Within HISS, the Al(Zr)–Hᵢ complex in HfZrO₄ (hafnium zirconium oxide) in Pc, No. 7 (net spin 0 μB at charge 0 and 1 μB at charge -1) (remark: one charge is never the lowest (negative U); the host also self-traps holes; such values missed their lab check) is found to have a free-to-bound emission linewidth at 0 K (hole capture in charge state -1) of 0.57 eV.

The C(Si)–C(Si) complex in Si-I (net spin 0 μB at charge 0 and 1 μB at charge -1) was studied in DD-r²SCAN (remark: the spin is unsure; may be a broken-symmetry spin state; the pair isn't bound at some charges; such values missed their lab check), where its emission bandwidth at 0 K for electron capture by a center of charge 0 equals 0.10 eV and its free-to-bound emission linewidth at 0 K (hole capture in charge state -1) equals 0.13 eV.

Ag(Al) in 2H-AlN (net spin 2 μB at charge 0 and 1 μB at charge -1) was studied in HISS (remark: such values missed their lab check), where its emission bandwidth at 0 K for electron capture by a center of charge 0 equals 0.49 eV and its free-to-bound emission linewidth at 0 K (hole capture in charge state -1) equals 0.47 eV.

Within HSE06, C on Si's site next to P on Si's site in 4H-SiC in P63mc (on the quasi-cubic site of Si and the quasi-cubic site of Si, net spin 1 μB at charge 0 and 0 μB at charge -1) (remark: one charge is never the lowest (negative U); such values missed their lab check) is found to have a free-to-bound emission linewidth at 0 K (hole capture in charge state -1) of 0.61 eV.

Co(Ti) in anatase TiO₂ (net spin 1 μB at charge 0 and 2 μB at charge -1, in a metastable form at charge -1) was studied in HSE06 (remark: the same atoms are lower as another defect; a lower electronic state was found; such values missed their lab check), where its emission bandwidth at 0 K for electron capture by a center of charge 0 equals 0.58 eV.

Within HISS, F on O's site next to a vacancy of In in bixbyite In2O3 in Ia-3 (on the In site with 6 O neighbours at a mean 2.19 Å, net spin 1 μB at charge -1 and 0 μB at charge -2) (remark: one charge is never the lowest (negative U); the host also self-traps holes; such values missed their lab check) is found to have a free-to-bound emission linewidth at 0 K (hole capture in charge state -2) of 0.48 eV.

Within DD-r²SCAN, the Ca(Hf)–Vac(O) complex in monoclinic HfO₂ in P2₁/c, No. 14 (on the O site with 3 Hf neighbours at a mean 2.08 Å, net spin 1 μB at charge -1 and 0 μB at charge -2, in a metastable form at charge -2) (remark: the host also self-traps holes; such values missed their lab check) is found to have a free-to-bound emission linewidth at 0 K (hole capture in charge state -2) of 0.49 eV.

Within HISS, N on O's site next to Si on Ga's site in InGaZnO4 in P2/m (with its cations ordered, on the O site with 2 Ga + 2 Zn neighbours at a mean 2.03 Å, net spin 1 μB at charge +1 and 0 μB at charge 0) (remark: such values missed their lab check) is found to have a free-to-bound emission linewidth at 0 K (hole capture in charge state 0) of 0.47 eV.

Cr(In) in zinc-blende InP (net spin 2 μB at charge +1 and 3 μB at charge 0) was studied in HSE06 (remark: may be a broken-symmetry spin state; such values missed their lab check), where its emission bandwidth at 0 K for electron capture by a center of charge +1 equals 0.15 eV.

The C(Ge)–N(Ge) complex in diamond-cubic Ge (net spin 1 μB at charge 0 and 0 μB at charge -1) was studied in HSE06 (remark: such values missed their lab check), where its emission bandwidth at 0 K for electron capture by a center of charge 0 equals 0.11 eV and its free-to-bound emission linewidth at 0 K (hole capture in charge state -1) equals 0.11 eV.

Ge(La) in hexagonal La₂O₃ in P3̄m1, No. 164 (net spin 0 μB at charge +1 and 1 μB at charge 0) was studied in HSE06 (remark: one charge is never the lowest (negative U); the host also self-traps holes; such values missed their lab check), where its free-to-bound emission linewidth at 0 K (hole capture in charge state 0) equals 0.61 eV.

Ta(Zr) in monoclinic ZrO₂ (net spin 0 μB at charge +1 and 1 μB at charge 0) was studied in r2SCAN (remark: the host also self-traps holes; such values missed their lab check), where its free-to-bound emission linewidth at 0 K (hole capture in charge state 0) equals 0.51 eV.

As on N's site next to a vacancy of N in wurtzite GaN in P63mc (net spin 1 μB at charge 0 and 0 μB at charge -1) was studied in DD-r²SCAN (remark: such values missed their lab check), where its free-to-bound emission linewidth at 0 K (hole capture in charge state -1) equals 0.39 eV.

The C(Si)–Ti(Si) complex in beta-Si₃N₄ (net spin 0 μB at charge 0 and 1 μB at charge -1, in a metastable form at charge -1) was studied in DD-r²SCAN (remark: such values missed their lab check), where its emission bandwidth at 0 K for electron capture by a center of charge 0 equals 0.60 eV and its free-to-bound emission linewidth at 0 K (hole capture in charge state -1) equals 0.60 eV.

Re(Mg) in B1 MgO (net spin 2 μB at charge +3 and 3 μB at charge +2) was studied in DD-r²SCAN (remark: such values missed their lab check), where its emission bandwidth at 0 K for electron capture by a center of charge +3 equals 0.78 eV.

Within r2SCAN, the Ga(Zn)–Vac(Zn) complex in B4 ZnO (net spin 1 μB at charge 0 and 0 μB at charge -1) (remark: such values missed their lab check) is found to have an emission bandwidth at 0 K for electron capture by a center of charge 0 of 0.31 eV.

Within HISS, Nb on Ga's site in beta-Ga2O3 in C2/m (on the Ga site with 6 O neighbours at a mean 2.00 Å, net spin 0 μB at charge +2 and 1 μB at charge +1) (remark: the host also self-traps holes; such values missed their lab check) is found to have a free-to-bound emission linewidth at 0 K (hole capture in charge state +1) of 0.58 eV.

P(Si) in sinoite (Si₂N₂O) (net spin 1 μB at charge -2 and 0 μB at charge -3, in a metastable form at charge -2) was studied in HISS (remark: it has rearranged away from the named sites; one charge is never the lowest (negative U); such values missed their lab check), where its free-to-bound emission linewidth at 0 K (hole capture in charge state -3) equals 0.57 eV.

A Zn-for-B substitution in cubic boron nitride (net spin 1 μB at charge 0 and 0 μB at charge -1) was studied in HISS (remark: such values missed their lab check), where its emission bandwidth at 0 K for electron capture by a center of charge 0 equals 0.59 eV.

Within HISS, N on O's site in cubic Sc2O3 in Ia-3 (net spin 1 μB at charge 0 and 0 μB at charge -1) (remark: such values missed their lab check) is found to have an emission bandwidth at 0 K for electron capture by a center of charge 0 of 0.65 eV and a free-to-bound emission linewidth at 0 K (hole capture in charge state -1) of 0.64 eV.

Within DD-r²SCAN, Ir(Ge) in rutile GeO₂ (net spin 2 μB at charge +1 and 1 μB at charge 0) (remark: such values missed their lab check) is found to have an emission bandwidth at 0 K for electron capture by a center of charge +1 of 0.58 eV and a free-to-bound emission linewidth at 0 K (hole capture in charge state 0) of 0.57 eV.

Ga(As) in zinc-blende GaAs (net spin 0 μB at charge 0 and 1 μB at charge -1) was studied in HSE06 (remark: the spin is unsure; such values missed their lab check), where its emission bandwidth at 0 K for electron capture by a center of charge 0 equals 0.22 eV and its free-to-bound emission linewidth at 0 K (hole capture in charge state -1) equals 0.10 eV.

Si on Al's site next to interstitial H in alpha-Al2O3 in R-3c (net spin 0 μB at charge 0 and 1 μB at charge -1) was studied in DD-r²SCAN (remark: such values missed their lab check), where its free-to-bound emission linewidth at 0 K (hole capture in charge state -1) equals 0.88 eV.

The Sn(C)–Vac(C) complex in C in Fd3̄m, No. 227 (net spin 2 μB at charge 0 and 1 μB at charge -1) was studied in DD-r²SCAN (remark: such values missed their lab check), where its emission bandwidth at 0 K for electron capture by a center of charge 0 equals 0.16 eV and its free-to-bound emission linewidth at 0 K (hole capture in charge state -1) equals 0.16 eV.

Zr(Y) in cubic Y₂O₃ in Ia3̄, No. 206 (on the Y site with 6 O neighbours at a mean 2.28 Å, net spin 0 μB at charge +1 and 1 μB at charge 0, in a metastable form at charge +1) was studied in HSE06 (remark: the host also self-traps holes; such values missed their lab check), where its free-to-bound emission linewidth at 0 K (hole capture in charge state 0) equals 0.57 eV.

Cu(Hf) in HfSiO₄ in I4₁/amd, No. 141 (net spin 2 μB at charge -1 and 1 μB at charge -2) was studied in HISS (remark: such values missed their lab check), where its emission bandwidth at 0 K for electron capture by a center of charge -1 equals 0.57 eV.

The C(O)–Vac(O) complex in α-quartz SiO₂ (net spin 1 μB at charge +1 and 2 μB at charge 0) was studied in DD-r²SCAN (remark: the spin is unsure; a lower electronic state was found; such values missed their lab check), where its free-to-bound emission linewidth at 0 K (hole capture in charge state 0) equals 0.76 eV.

Within HSE06, Fe(Ga) in CuAu-I ordered GaInAs₂ in P4̄m2, No. 115 (net spin 5 μB at charge 0 and 4 μB at charge -1) (remark: such values missed their lab check) is found to have an emission bandwidth at 0 K for electron capture by a center of charge 0 of 0.10 eV.